Formula, System, Functional, "O vibrational frequency (lowest of three modes, frozen lattice) [cm^-1]", Middle of the three vibrational frequencies of O (host atoms fixed) [cm^-1], Wavenumber ν̃ of the highest of three localised oxygen vibrations in a static lattice [cm^-1]
O adsorbed on Al/Co-terminated CoAl(110), "3 O adatoms per cell (4.4 nm⁻²), the most weakly bound one in its preferred site while the rest remain adsorbed", rev-vdW-DF2, 388, 462, 581